{"formula": "intermetallic MoIrCuAl3", "sg": "P2/m", "xc": "HSE06 hybrid DFT", "N(E) within ~0.2 eV of EF [states/eV per atom]": 0.347}
{"formula": "intermetallic AgPd5Al4", "sg": "P4/mmm", "xc": "vdW-DF3-opt1", "N(E) within ~0.2 eV of EF [states/eV per atom]": 0.322}